Simulation summary

Crystal	Case	Method	avg. Zn bond length, mid-domain [angstrom]	avg. Mg bond length, mid-domain [angstrom]	Average length of the bonds formed by Zn at the domain boundary [angstrom]	Average length of the bonds formed by Mg at the domain boundary [angstrom]
180° domain boundary on (11-20) in wurtzite Zn0.583Mg0.417O	armchair inversion domain boundary, single random configuration of 240 sites	r2SCAN+rVV10	1.973	1.961	1.972	1.959